HISS predicts that a (110)-oriented surface of TiTa2Se4 (C2/m) (13.1 Å thick layer) has a valence band maximum below the vacuum level of 4.68 eV.
SG4 predicts that TiRh4ZnInGa (I-4m2) (remark: doubtful: it includes the strain energy of another functional's geometry) has an excess enthalpy over a mechanical mixture of P4/mmm TiRh4Zn2Ga and P4/mmm TiRh4In2Ga of 1.733 meV per atom.
vdW-DF-C09 predicts that Co2Ag2Cu (R3m) has a total magnetic moment per atom of 0.66 Bohr magnetons per atom.
r2SCAN meta-GGA predicts that a (0001)-oriented surface of IrRh3Cu3 (P63/m) (10.8 Å thick layer) has a work function φ of 5.15 eV.
HSE06+D3 gives a sheet of Y2CI2 (R-3m) (2-layer-thick film) a cleavage energy E_cl of 0.19 J m-2.
SCAN0 gives In3P2As (P63mc) a calculated widest band gap in the vicinity of the Fermi level of 1.852 eV and a calculated HOMO-LUMO gap of 1.852 eV.
LDA (VWN) gives Hf2Ge (I4/mcm) a density of states N(E) averaged over approximately E_F ± 0.4 eV of 0.497 states/eV per atom.
r2SCANh gives a neutral missing bromine atom (site 1 of 6) in RbAg3Br6 (P1) (30-atom simulation cell) a calculated widest band gap in the vicinity of the Fermi level of 2.316 eV and a calculated HOMO-LUMO gap of 0.000 eV.
r2SCAN+D3(BJ) gives CdSnO2 (Pmm2) an a of 3.814 angstrom, a lattice constant b of 11.09 angstrom and a length of lattice vector c of 4.776 angstrom.
r2SCAN+SOC predicts that SrAl3Si (I4mm) has a density of states N(E) averaged over approximately E_F ± 0.4 eV of 0.346 states/eV per atom.
DFT (PBEsol) gives neutral antisite iron on the germanium sublattice (site 2 of 3) in MgFe6Ge6 (P6/mmm) (39-atom simulation cell) a density of states N(E) averaged over approximately E_F ± 0.4 eV of 0.786 states/eV per atom, a spin polarisation in the vicinity of the Fermi level of -47.39 %, a total spin moment per cell of 26.62 μ_B and a maximum spin magnetic moment on a single atom of 2.752 μ_B.
DFT (PBEsol) gives CuMnGaSeS2 (P1) (remark: not the ground state) a total magnetic moment per atom of 0.83 Bohr magnetons per atom.
r2SCAN meta-GGA predicts that a substitutional cesium impurity at the potassium site in K2H2FeOF5 (C2/c) (1 of 8 replaced) has a ΔE_sub of 0.14 eV.
HSE06 hybrid DFT predicts that a substitutional cobalt impurity at the nickel site (12-fold site) in Ca3Ni7B2 (C2/m) (1 of 21 replaced) has a density of states N(E) averaged over approximately E_F ± 0.4 eV of 0.256 states/eV per atom.
HSE06 hybrid DFT gives ReAl12 (Im-3) (remark: doubtful: it includes the strain energy of another functional's geometry) a formation energy from the elements of -0.17 eV/atom.
HSE12s predicts that a (10-10)-oriented surface of Ti2Al (P63/mmc) (11.7 Å thick layer) has a calculated electronic band gap of 0.00 eV.
rVV10 predicts that 1T-niobium diselenide has a density of states N(E) averaged over approximately E_F ± 0.4 eV of 0.583 states/eV per atom.
DFT (PBEsol) gives a neutral missing arsenic atom (site 2 of 4) in Ga2AlAs3 (R3) (48-atom supercell, referenced to the pure elements) a formation energy E_f of 3.42 eV.
HSE06 hybrid DFT predicts that a substitutional copper impurity at the ruthenium site (4-fold site) in Y3Ru3Ga8 (C2/m) (1 of 6 replaced) has a ΔE_sub of 0.48 eV.
DFT-LDA gives the (010) surface of AgGaTe2 (P21/c) (12.2 Å film) (remark: doubtful: it includes the strain energy of another functional's geometry) a specific surface energy of 0.35 J m-2.
DFT (PBEsol) predicts that Y4SiPTeSe (P2/m) has a density of states N(E) averaged over approximately E_F ± 0.4 eV of 0.271 states/eV per atom, a shear modulus (VRH average) of 48.28 GPa, a VRH Young's modulus of 119.7 GPa, a frequency of the highest optical mode at Γ in the computed cell of 311.5 cm-1, an excess enthalpy over a mechanical mixture of P2/m Y4SiPSe2 and P2/m Y4SiPTe2 of 13.85 meV per atom and a ν (Hill average) of 0.239.
optB86b-vdW gives Sc2ZrGaN (P4/mmm) a density of states N(E) averaged over approximately E_F ± 0.4 eV of 0.524 states/eV per atom.
HSE06 hybrid DFT gives a neutral missing oxygen atom (next to 1 Al, 2 Ga and 1 Mg) in MgZnGa2Al2O8 (Imm2) (28-atom simulation cell) a calculated widest band gap in the vicinity of the Fermi level of 3.074 eV and a calculated HOMO-LUMO gap of 3.074 eV.
PET-OMat-S (machine-learned potential) predicts that Ca2AlSi (Amm2) has a formation energy from the elements of -0.41 eV/atom.